Computed values

r²SCAN+rVV10 gives HoSbO4 (space group P-1) a volume of 12.2 Å³ per atom.
r²SCAN+rVV10 predicts that Ag₄PbCd₂SnS₈ (space group #81) has a volume of 24.6 Å³ per atom.